LaGaO3 in Pm-3m
functional: MACE-MPA-0 (machine-learned potential)
energy of formation: -2.8 eV/atom

InGaSe₂Te in Cm, No. 8
functional: r2SCAN+D3(BJ)
energy of formation: -0.5 eV/atom

LiAgHgSnS₃Te in Cm, No. 8
functional: r²SCAN
energy of formation: -0.5 eV/atom

C₉H₇Bi₃ in P1̄, No. 2
functional: LDA
remark: doubtful: it includes the strain energy of another functional's geometry
energy of formation: 0.5 eV/atom

CsRbI₂O₆ in Pm, No. 6
functional: r²SCAN
energy of formation: -1.1 eV/atom

Sr₄Sb₂S in I4/mmm, No. 139
functional: PBEsol
energy of formation: -1.3 eV/atom

MgIrSn₂ in Cmcm, No. 63
functional: LDA
remark: doubtful: it includes the strain energy of another functional's geometry
energy of formation: -0.3 eV/atom

KTiF₂Cl₂ in P4/mmm, No. 123
functional: mBEEF
remark: doubtful: it includes the strain energy of another functional's geometry
energy of formation: -2.8 eV/atom

Fe₂CoPd in I4/mmm, No. 139
functional: r²SCAN
remark: doubtful: it includes the strain energy of another functional's geometry
energy of formation: 0.0 eV/atom

La₆Bi₃PSe₂ in C2/m, No. 12
functional: r²SCAN
energy of formation: -1.7 eV/atom

C14H12N2Se4 in P-1
functional: rVV10
energy of formation: 0.0 eV/atom

Nb₈CuNi₃Al₁₂ in R3̄m, No. 166
functional: r²SCAN
energy of formation: -0.6 eV/atom

Ca₂ZrBiO₆ in P2₁/c, No. 14
functional: SevenNet-l3i5 (machine-learned potential)
energy of formation: -2.5 eV/atom

LiTaO₂ in P3m1, No. 156, P3m1 ordered phase, 38% dissimilar pairs
functional: r²SCAN
energy of formation: -2.3 eV/atom

HfTa2Si2 in P4/mbm
functional: MACE-MPA-0 (machine-learned potential)
energy of formation: -0.6 eV/atom

Ti₂TaMn in I4/mmm, No. 139
functional: PET-OMat-S (machine-learned potential)
energy of formation: -0.1 eV/atom

MgRu4Ga3 in R-3m
functional: OFR2
remark: doubtful: it includes the strain energy of another functional's geometry
energy of formation: -0.2 eV/atom

CoCu2Ti4 in R-3m
functional: SevenNet-0 (machine-learned potential)
energy of formation: -0.1 eV/atom

Mo4NbN4 in I4/m
functional: RPA@r2SCAN
energy of formation: -0.4 eV/atom

Sc₃InGa₂Al₄Sb₁₀ in C2, No. 5
functional: r²SCAN
energy of formation: -0.3 eV/atom

PdCo₂Ge₂ in P4/mbm, No. 127
functional: rSCAN
remark: doubtful: it includes the strain energy of another functional's geometry
energy of formation: -0.1 eV/atom

K₂TiWN₄ in I4̄, No. 82
functional: PBEsol
energy of formation: -0.9 eV/atom

TiMo3S2Se4Te2 in P3m1
functional: LDA
remark: doubtful: it includes the strain energy of another functional's geometry
energy of formation: -0.7 eV/atom

Ti2RhAl5 in C2/m
functional: r²SCAN
energy of formation: -0.4 eV/atom

KAgC₂ in P4₂/mmc, No. 131
functional: PET-OMAD-S (machine-learned potential)
energy of formation: 0.5 eV/atom

Sb₄S₃ in R3̄m, No. 166
functional: MACE-MPA-0 (machine-learned potential)
remark: doubtful: it includes the strain energy of another functional's geometry
energy of formation: -0.1 eV/atom

V₃Ru₄Zn in R3̄m, No. 166
functional: r²SCAN
energy of formation: -0.4 eV/atom

Co₃Ni in Pmmn, No. 59
functional: PBEsol
energy of formation: 0.0 eV/atom

K₂Pb₂AsP in R3m, No. 160
functional: PBEsol
energy of formation: -0.3 eV/atom

MgInSnP in P4mm, No. 99
functional: BLYP
energy of formation: -0.2 eV/atom

MoTaS₄ in Pmmn, No. 59
functional: r2SCAN+SOC
remark: doubtful: it includes the strain energy of another functional's geometry
energy of formation: -1.1 eV/atom

iridium monosilicide in Pmmn, No. 59
functional: HSE06
remark: doubtful: it includes the strain energy of another functional's geometry
energy of formation: -0.7 eV/atom
experimental value: IrSi (Pnma): formation enthalpy = -128 kJ/mol (298 K)